Computed values

r2SCAN+rVV10 gives the reaction O-H* + Sn(NMe2)4 → O-Sn(NMe2)3* + HNMe2 (first ligand exchange) on hydroxylated β-Ga2O3(010) bearing 5.8 terminal and 5.8 bridging OH groups per nm² (computational cell spanning 1.37 nm^2) (remark: not checked against measurements) an adsorption energy before reaction (negative if bound) of -1.71 eV, a reaction energy (from the separated reactants to the separated products) of -1.24 eV, a reaction energy (from the separated reactants to the separated products, at the best site found) of -2.44 eV, a reaction energy (from the separated reactants to the adsorbed products, before desorption) of -1.93 eV and a desorption energy of the gaseous product of 0.69 eV.
transition-state theory on rev-vdW-DF2//r2SCAN+rVV10 gives the etch step CF4(g) → CF2 (on 1 Al) + 2 F (each on 1 Al) (CF4 breaking its C-F bond) on pristine Al(111) surface (in-plane supercell area: 1.10 nm2) (remark: not checked against measurements) a log10 of the rate of crossing the barrier in s⁻¹ (from the gas at 1 Torr, per free site, 25 °C) of -12.6, a log10 of the rate of crossing the barrier in s⁻¹ (from the gas at 1 Torr, per free site, 250 °C) of -5.5, a log10 of the rate of crossing the barrier in s⁻¹ (from the gas at 1 Torr, per free site, 600 °C) of -1.5 and a log10 of the rate constant of crossing the barrier in s⁻¹ (from the adsorbed state, 25 °C) of -4.4.
optB86b-vdW on r2SCAN geometries predicts that Sc migration by the vacancy mechanism in Ni3Si (space group Pm-3m) (starting from Sc on Ni's site and a vacancy of Ni, whose lowest pair has Sc moved to Si's site) (remark: not checked against measurements; the host rearranges differently round the pair and the lone vacancy) has a solute-vacancy binding energy (positive if they attract) of 0.52 eV.
optB88-vdW on rev-vdW-DF2 geometries predicts that an ordered monolayer of the amine C6H7N (R-NH2 → RNH2*, R = phenyl) on bare θ-TaN(0001), ending in Ta (remark: not checked against measurements; the uncoated surface has a lower, rebuilt form; a small difference, which magnifies errors; at one density or more, a ring has leant over, and binds through its carbons) has a reaction energy per added molecule (on going from 3.36 to 3.84 per nm², negative if favourable) of 1.7 eV and a reaction energy per added molecule (on going from 3.84 to 4.48 per nm², negative if favourable) of -1.7 eV.
HSE06 on r2SCAN geometries predicts that an O atom (bonded to 4 In; 3.40 Å from the defect) at interstitial H (charge -1; as a hydroxyl; nearest metals Ga at 2.5 Å, In at 2.6 Å, In at 2.7 Å, Zn at 2.8 Å and In at 2.8 Å) in amorphous phase of In-Ga-Zn-O with 3:1:1 cation stoichiometry (remark: such values missed their lab check; a learned potential made the glass; it may ionize in a larger cell; metals trap two of the electrons, and in HSE06 such forms are almost never as stable as charge +1) has a quadrupole coupling C_Q of ¹⁷O of -2.48 MHz.
r2SCAN with a full core hole gives an O atom (neighbours Ga at 1.91 Å (which has 5 O), Ga at 2.02 Å (4 O), In at 2.32 Å (6 O), In at 2.35 Å (6 O); 1.75 Å from the defect) at an O vacancy (charge +2; the missing O was bonded to 3 Ga; nearest metals Ga at 1.6 Å, Ga at 2.3 Å, Ga at 3.0 Å, Ga at 3.2 Å and Ga at 3.3 Å) in amorphous phase of In-Ga-Zn-O with 1:4:1 cation stoichiometry (broadening width 1 eV, energies corrected to reproduce the experimental peak in ZnO) (remark: not checked against measurements; a learned potential made the glass; includes a lasting rearrangement of the glass) a peak cross-section of the O K-edge absorption (1st of 5 peaks) of 1.13 Mb, a peak cross-section of the O K-edge absorption (2nd of 5 peaks) of 0.89 Mb, a peak cross-section of the O K-edge absorption (3rd of 5 peaks) of 0.60 Mb, a peak cross-section of the O K-edge absorption (4th of 5 peaks) of 0.68 Mb and a peak cross-section of the O K-edge absorption (5th of 5 peaks) of 0.42 Mb.
optB88-vdW//rev-vdW-DF2 gives the reaction Ru(EtCp)2* → Ru(cyclo[C(CHCH3)CHCHCHCH])(EtCp)* + H* on Al-terminated RuAl(100) precovered with 2.5 CH3 per nm² (1.61 nm² cell) (remark: the same calculation in rev-vdW-DF2 missed its lab check on clean surfaces' barriers; any barrier to entering the layer is left out) an energy of the transition state relative to the gas-phase reactant of 0.15 eV.
r2SCAN+rVV10 predicts that antipolar orthorhombic (Pbca) Hf0.5Zr0.5O2 with Ti on 12.5% of the cation sites (clamped to the polar phase's (001) plane at -2% biaxial strain, in its own lowest orientation, one quasi-random Hf14Zr14Ti4O64 cell) has a volume per cation site of 32.70 Å³ and a mean in-plane stress (positive if tensile) of 1.2 GPa.
r2SCAN with HSE06 band edges predicts that Ga-site As in ordered Ga0.75Al0.25P (space group P-43m) (chemically ordered alloy) has a highest stable charge of 2 e and a lowest stable charge of 0.00 e.
hybrid DFT (HSE06) predicts that a pair made of Hf-site Si and the O vacancy in o-hafnium oxide (space group Pca21) (charge +1, spin 1/2, on the O site with 4 Hf at a mean 2.18 Å, about C1 symmetry, nucleus: Hf with 6 O at 2.05 to 2.24 Å, 3.37 Å from the atom with the most spin) (remark: hardly checked against measurements for such a metal; the electron may be partly the host's own; the orbital term is left out, and may be large; the isotropic part lacks core polarization) has a principal ¹⁷⁷Hf hyperfine value (smallest in size) of 13.2 MHz, a principal ¹⁷⁷Hf hyperfine value (middle in size) of 16.0 MHz and a principal ¹⁷⁷Hf hyperfine value (largest in size) of 36.5 MHz.
r2SCAN+rVV10 gives a free-standing (112) film of 8 cation layers cut from tetragonal (P42/nmc) Hf0.5Zr0.5O2 (indexed on a 3.6 × 3.6 × 5.2 Å cell, Hf and Zr in alternate planes, with 1 × (O replaced by 2 F) on each face per 37 Å² cell) (remark: not checked against measurements; it may have no barrier to the lower form; only metastable) a mean bond length in cation layer 1 (counted from the face with the higher vacuum level) of 2.067 Å, a mean bond length in cation layer 2 (counted from the face with the higher vacuum level) of 2.112 Å, a mean bond length in cation layer 3 (counted from the face with the higher vacuum level) of 2.147 Å, a mean bond length in cation layer 4 (counted from the face with the higher vacuum level) of 2.134 Å, a mean bond length in cation layer 5 (counted from the face with the higher vacuum level) of 2.130 Å and a mean bond length in cation layer 6 (counted from the face with the higher vacuum level) of 2.159 Å.
r2SCAN-D4/SMD//B3LYP-D4 predicts that the aqueous cleavage of the Si-O bond of SiF3-OSi(OH)3 (a cluster model of SiO2) by F⁻ (4 further explicit waters, etchant at 1 mol/L, associative path) (remark: this method missed its lab check; in ωB97M-V/SMD it lies below a neighboring minimum, so is no barrier from that side) has a Gibbs energy of the third transition state relative to the separated reactants (2 H transfers, 25 °C) of -21.7 kJ/mol and a Gibbs energy of the fourth transition state relative to the separated reactants (H transfer, 25 °C) of -24.2 kJ/mol.
r2SCAN+rVV10 predicts that InMe3 adsorbed on hydroxylated α-Al2O3(0001), with 5.1 terminal OH and 5.1 bridging OH per nm² (molecular adsorption, coverage 0.73 nm⁻²) (remark: not checked against measurements; partly dissociated, with a bond stretched by over 18%; a bond of the surface opens) has an adsorption energy (negative if bound) of -1.13 eV.
DFT (r2SCAN) gives an In atom (bonded to 7 O; to 6 O without the defect; 2.71 Å from the defect) at an O vacancy holding two H (charge +2; as one H on metal and a hydroxyl; the missing O was bonded to 2 In and 2 Ga; nearest metals Ga at 1.9 Å, In at 2.2 Å, In at 2.3 Å, Ga at 3.3 Å and Ga at 3.5 Å) in amorphous In-Ga oxide (In:Ga = 2:1) (remark: not checked against measurements; a learned potential made the glass; without the cell's charged background, about 0.2 eV higher per unit of positive charge; with the core hole its sign may differ) an initial-state In 1s binding-energy shift (relative to its element's mean in the defect-free film) of 0.23 eV and an initial-state In 1s binding-energy shift (relative to the same atom without the defect) of 0.23 eV.
optB88-vdW//rev-vdW-DF2 gives SiH3N(CH3)2* → SiH2N(CH3)2* + H* on the Si-terminated NbSi2(10-12) surface with 7.8 CH3/nm² preadsorbed (periodic surface cell of 1.53 square nanometres) (remark: the same calculation in rev-vdW-DF2 missed its lab check on clean surfaces' barriers; the surface itself rearranges; may include a further rebuilding of the surface; getting through the layer probably has a higher barrier; it binds differently on the clean surface) an energy of the transition state less that on the clean surface, both relative to the gas of 1.55 eV.
r2SCAN+rVV10 gives one Se atom on free-standing monolayer 1H-WSe2 with two Se vacancies, one in each face and as close as they can be (activated complex for permeation) (remark: bonds of the sheet break open; changing places with one of the sheet's atoms may be far easier) a distance from the sheet's mid-plane of 0.00 Å, a Bader charge of Se of -0.67 e, a magnetic moment in the PAW sphere of Se of 0.07 μB, a shortest distance from the guest Se to the sheet's W of 2.35 Å, a largest displacement of an atom of the sheet of 0.74 Å and a deformation energy of the sheet of 4.68 eV.
DFT (r2SCAN) predicts that a pair made of O-site Cl and the O vacancy in m-zirconia (q = +1, 3-fold coordinated O site, host O–Zr bond lengths 2.05–2.16 Å) has a Bader charge of Zr (one atom 2.0 Å from the defect's centre) of 2.31 e, a Bader charge of O (mean over 2 atoms 2.5 Å from the defect's centre) of -1.34 e, a Bader charge of Zr (one atom 2.6 Å from the defect's centre) of 2.31 e, a Bader charge of O (one atom 2.7 Å from the defect's centre) of -1.34 e, a Bader charge of Zr (one atom 2.7 Å from the defect's centre) of 2.59 e and a Bader charge of Zr (one atom 2.8 Å from the defect's centre) of 2.61 e.
r2SCAN (VASP) gives Li_i at a (4,1)-type SF on the (0001) plane in silicon carbide (SiC) (space group P63mc) (4H stacking, Zhdanov indices ordered towards the Si face, total charge +1 e) (remark: not checked against measurements; uncertain by about 0.005 eV from the potential step across the fault) a segregation energy (on the lowest site near the fault's middle, negative if bound, from the side of the polar fault on which the guest's energy is lower) of 0.011 eV.
DFT (r2SCAN) predicts that a pair made of the Se vacancy and the Se vacancy in zinc selenide (ZnSe) (defect charge of +2) has a Bader charge of Se (one atom 4.0 Å from the defect's centre) of -0.79 e, a Bader charge of Zn (mean over 2 atoms 4.1 Å from the defect's centre, the lower in value of 2 sorts there) of 0.76 e, a Bader charge of Zn (one atom 4.1 Å from the defect's centre, the higher in value of 2 sorts there) of 0.80 e, a Bader charge of Zn (one atom 4.2 Å from the defect's centre) of 0.77 e, a Bader charge of Zn (mean over 2 atoms 4.4 Å from the defect's centre) of 0.80 e and a Bader charge of Zn (one atom 4.6 Å from the defect's centre) of 0.81 e.
r2SCAN ΔSCF on r2SCAN+rVV10 geometries predicts that a Hf atom (in Cl3Hf; bonded to 3 Cl, and to 3 Ta of the surface) of the adsorbed product of the step HfCl4 → HfCl3* + Cl* on bare Ta(110) (coverage 0.81 per nm²) (remark: not checked against measurements; the product may have lower forms; less sure for a transition metal in a compound) has a core-level Hf 4f7/2 binding-energy shift (relative to Hf bonded to 4 Cl in gaseous HfCl4, after adding the adsorbate-free surface's work function) of -4.31 eV, an initial-state part of the Hf 4f7/2 shift (relative to Hf bonded to 4 Cl in gaseous HfCl4, after adding the adsorbate-free surface's work function) of -0.72 eV and a final-state (screening) part of the Hf 4f7/2 shift (relative to Hf bonded to 4 Cl in gaseous HfCl4, after adding the adsorbate-free surface's work function) of -3.59 eV.
DFT (r2SCAN) predicts that an O atom (bonded to 5 Zn; to 4 Zn without the defect; 2.65 Å from the defect) at interstitial H (charge -1; as H on metal; nearest metals Zn at 1.7 Å, Zn at 1.8 Å, Zn at 2.4 Å, Zn at 3.0 Å and Zn at 3.3 Å) in amorphous In-Zn oxide (In:Zn = 1:3) (remark: such values missed their lab check; a learned potential made the glass; it may ionize in a larger cell; usually not the lowest form at this charge) has a quadrupole coupling C_Q of ¹⁷O of -2.78 MHz and a field-gradient asymmetry η of 0.58.
HSE06 on r2SCAN geometries gives an O atom (bonded to 1 In and 3 Zn; 3.52 Å from the defect) at an O vacancy holding two H (charge +2; as one H on metal and a hydroxyl; the missing O was bonded to 2 In and 2 Zn; nearest metals In at 1.9 Å, Zn at 2.1 Å, Zn at 2.2 Å, Ga at 3.1 Å and In at 3.2 Å) in amorphous In-Ga-Zn oxide (In:Ga:Zn = 1:1:4) (remark: such values missed their lab check; a learned potential made the glass) a quadrupole coupling C_Q of ¹⁷O of 2.55 MHz.
PBE0-D3(BJ) on r2SCAN+rVV10 geometries predicts that one HF molecule in amorphous Si30B8O72 (borosilicate glass, 4 B : 15 Si) (at one cell's bottleneck, in a ring of 6 Si, 2 B and 8 O atoms, centred 2.03 Å from the nearest atom of the undisturbed glass, closest contact H to O 1.54 Å) (remark: not checked against measurements; the glass is a bond-switching model) has a barrier to permeation (highest point of the easiest path through the glass, relative to the free gas) of 0.25 eV and a barrier to diffusion (highest point of the easiest path through the glass, relative to the lowest site) of 0.70 eV.
hybrid DFT (HSE06) gives a pair made of O-site F and the La vacancy in rhombohedral lanthanum aluminate (energetically preferred configuration in each charge state) (remark: rough, as the host's stress is far from linear; the supercell may bias an open shell's anisotropy; not checked against measurements) a transition level above the valence band top at a hydrostatic volume change of -1.5% (-1/-2) of 0.629 eV, a transition level above the valence band top at a hydrostatic volume change of +1.5% (-1/-2) of 0.635 eV, a transition level above the valence band top at +2% biaxial strain in the (001) plane (-1/-2) of 0.605 eV and a transition level above the valence band top at -1% strain under uniaxial stress along [100] in the most favourable orientation (-1/-2) of 0.556 eV.
hybrid DFT (HSE06) gives a pair made of Mg-site B and Mg-site Li in magnesium oxide (MgO) (charge +1, spin 1/2, about Cs symmetry, nucleus: O with 6 Mg at 2.09 to 2.13 Å, 2.94 Å from the atom with the most spin, mean of 2 alike) (remark: HSE06, which gave the structure, may spread the hole too far) an isotropic ¹⁷O hyperfine coupling a of -1.86 MHz, an axial ¹⁷O hyperfine coupling b (A∥ = a + 2b) of -5.21 MHz, a quadrupole coupling eQVzz/h of ¹⁷O of -0.72 MHz, a field-gradient asymmetry η of 0.63, a net spin on the atom (in its Voronoi cell) of 0.029 electrons and a net s spin on the atom (in its PAW sphere) of 0.001 electrons.
DFT (r2SCAN) predicts that W substituting for Al at the coincidence interface of NiAl(110) with bcc Ta(110) (one solute atom per 0.70 nm², matched at 2:3 surface cells, rotated by 0°, Ta strained by 0.1% and 0.1%) (remark: not checked against measurements; an idealized interface, with no sites tried inside the Ta; the conductor would break within itself first) has a free-surface segregation energy from a substitutional site in bulk NiAl (negative if bound) (solute on the Ta fracture surface) of 2.06 eV.
HISS predicts that an As dangling bond with one As, one Ga and one In back-bond near the Al2O3/As-terminated In0.5Ga0.5As(001) interface (1.4 Å into the In0.5Ga0.5As from interface 2, the lower As-terminated (001) face of In0.5Ga0.5As against Al2O3, total charge 0, reaction: As-H + H2O → As-OH + H2) (remark: one path at one site in one model; an end point may not be fully relaxed; may include a change elsewhere in the stack; the climb out of an intermediate well exceeds this barrier; more than one step, with one saddle converged; not checked against measurements) has a reverse barrier of 0.66 eV.
B2GP-PLYP-D3(BJ)//ωB97X-D3(BJ) predicts that the gas-phase dissociative electron attachment e⁻ + CoFCl(tmeda) → CoF(tmeda) + Cl⁻ (tmeda: tetramethylethylenediamine) (remark: not checked against measurements; spin-contaminated) has a thermochemical threshold energy at 0 K of 1.26 eV.
transition-state theory on r2SCAN+rVV10 predicts that the reaction N-H* + SiH3Cl → N-SiH3* + HCl (first ligand exchange) on β-Si3N4(0001) terminated with 6.0 NH2 and 6.0 NH groups per nm² (computational cell spanning 1.50 nm^2) (remark: this method missed its lab check on barriers; the products lie above the transition state) has a log10 of the rate of crossing the barrier in s⁻¹ (from the gas at 1 Torr, per free site, 100 °C) of 1.2, a log10 of the rate of crossing the barrier in s⁻¹ (from the gas at 1 Torr, per free site, 200 °C) of 1.2, a log10 of the rate of crossing the barrier in s⁻¹ (from the gas at 1 Torr, per free site, 300 °C) of 1.1, a log10 of the rate of crossing the barrier in s⁻¹ (from the gas at 1 Torr, per free site, 400 °C) of 1.1, a log10 of the rate constant of crossing the barrier in s⁻¹ (from an intermediate, 100 °C) of 6.6 and a log10 of the rate constant of crossing the barrier in s⁻¹ (from an intermediate, 200 °C) of 7.8.
r2SCAN+rVV10//rev-vdW-DF2 gives the elementary step N2O* → NO* + N* on C6H6-covered Mo(110) with 1.7 preadsorbed C6H6 per nm² (periodic surface cell of 1.75 square nanometres) (remark: the same calculation in rev-vdW-DF2 missed its lab check on clean surfaces' barriers; the barrier may be too high, as the path starts above the reactants' lowest state; the layer rearranges into a higher form than its reference, and a lower one may exist; a lower path, on which other bonds change too, may exist) a reverse activation barrier from the separately adsorbed products of 3.19 eV and an energy of the transition state relative to the gas-phase reactant of -2.41 eV.
optB88-vdW//rev-vdW-DF2 predicts that CH3CC on the Al-terminated (110) surface of D0₂₃ ZrAl3 (remark: the same calculation in rev-vdW-DF2 missed its lab check) has a formation energy (against CH4(g) and H2(g)) of 3.44 eV.
RPBE on r2SCAN geometries predicts that the recoil ejection of O from the surface of adsorbate-free ZnO(10-10) (wurtzite) (outermost O atom held by 3 O-Zn bonds to the surface, recoil direction 50° from the outward normal with random open azimuth, 1.34 nm² cell, 0 K) (remark: not checked against measurements) has a frozen-atom removal energy (to take neutral O far away with every atom frozen) of 5.47 eV.